formula	symmetry	system	functional	result
PtTe2	P-3m1	+1% uniaxial strain along [11-20], other dimensions held	r²SCAN	density of states within about 0.2 eV of the Fermi level 0.379 states/eV per atom; mean Fermi velocity 5.016 10⁵ m/s; energy relative to the unstrained cell 1.218 meV/atom; uniaxial stress, positive in tension 1.473 GPa
Cs4TlI3Cl2	#1	-	HSE06	calculated band gap 4.72 eV
In2GaAlSb3As	#1	+2% (001) biaxial strain	PBEsol	energy relative to the unstrained cell 4.907 meV/atom; mean in-plane stress, positive in tension 1.298 GPa
Ca-Rh-Cu compound CaRhCu4	#216	-	WC	volume 14.0 Å³ per atom